Formula, Space group, System, Method, Remark, Result
rhombohedral RaGa2Br6, R3, "ultrathin sheet, 1 monolayer", r2SCAN+D3(BJ), -, mean distance to the nearest neighbour 2.500 Å; height between the outermost atoms 4.240 Å; lattice constant a 7.212 Å
orthorhombic In5Al2N2P5, Imm2, "neutral interstitial H atom, pure-element reservoirs, 28-atom supercell", rMS-RPBEl, doubtful: it includes the strain energy of another functional's geometry, formation energy 1.7 eV
PdAuIn, R-3m, "(11-20) surface, 8.8 Å film", hybrid DFT (HSE06), -, work function 4.3 eV
rhombohedral VW8Mo4(10-11) surface, R-3m, film thickness 3.8 Å, DFT (PBEsol), -, surface energy 3.7 J/m²